CaYRh [I4mm] was studied in r2SCAN+rVV10, where its layer thickness between outermost nuclei equals 3.29 Å, its layer strain when freed equals 0.3 %, its layer spacing in the crystal equals 6.60 Å and its shortest contact between layers equals 4.04 Å.
monoclinic Ge₃AsP₂ [No. 12] was studied in r2SCAN+rVV10, where its layer thickness between outermost nuclei equals 4.88 Å, its layer spacing in the crystal equals 6.72 Å and its shortest contact between layers equals 3.47 Å.
Zr3SbS8 [R-3m] was studied in r2SCAN+rVV10, where its layer thickness between outermost nuclei equals 2.88 Å, its layer strain when freed equals 0.0 %, its layer spacing in the crystal equals 5.94 Å and its shortest contact between layers equals 3.73 Å.
Within r2SCAN+rVV10, Nb3Te4S2 [C2/m] is found to have a layer thickness between outermost nuclei of 4.00 Å, a layer spacing in the crystal of 6.58 Å and a shortest contact between layers of 3.47 Å.
Within r2SCAN+rVV10, monoclinic NiMnS₄ [No. 12] is found to have a layer thickness between outermost nuclei of 2.57 Å, a layer spacing in the crystal of 5.36 Å and a shortest contact between layers of 3.40 Å.
orthorhombic Ga₂S₃ [No. 36] was studied in r2SCAN+rVV10, where its layer thickness between outermost nuclei equals 6.79 Å, its layer spacing in the crystal equals 9.29 Å and its shortest contact between layers equals 3.74 Å.
monoclinic C₇H₅CuN₄S [No. 14] was studied in r2SCAN+rVV10, where its layer thickness between outermost nuclei equals 16.55 Å, its layer spacing in the crystal equals 17.02 Å and its shortest contact between layers equals 2.36 Å.
orthorhombic Ti₂IBr₃ [No. 31] was studied in r2SCAN+U+rVV10, where its layer thickness between outermost nuclei equals 3.28 Å, its layer strain when freed equals 0.0 %, its layer spacing in the crystal equals 6.46 Å and its shortest contact between layers equals 3.96 Å.
orthorhombic HfSiTe₄ [No. 36] was studied in r2SCAN+rVV10, where its layer thickness between outermost nuclei equals 7.34 Å, its layer spacing in the crystal equals 8.03 Å and its shortest contact between layers equals 3.64 Å.
Within r2SCAN+rVV10, InOBr [Pmmn] is found to have a layer thickness between outermost nuclei of 5.89 Å, a layer strain when freed of 0.0 %, a layer spacing in the crystal of 8.66 Å and a shortest contact between layers of 3.88 Å.
Within r2SCAN+rVV10, rhombohedral La₂C [No. 166] is found to have a layer thickness between outermost nuclei of 2.88 Å, a layer strain when freed of -1.1 %, a layer spacing in the crystal of 6.92 Å and a shortest contact between layers of 4.56 Å.
Within r2SCAN+rVV10, monoclinic ZrNbSe₄ [No. 12] is found to have a layer thickness between outermost nuclei of 3.25 Å, a layer strain when freed of 0.0 %, a layer spacing in the crystal of 6.22 Å and a shortest contact between layers of 3.61 Å.